## Ti2TaCo7Pt2 (space group P2/m), rhodium incorporated on the cobalt sublattice (next to 8 Co, 2 Ta and 2 Ti), on 1 of 14 sublattice sites
HSE results
remark: doubtful: it includes the strain energy of another functional's geometry
substitution energy E_sub: -1.3 eV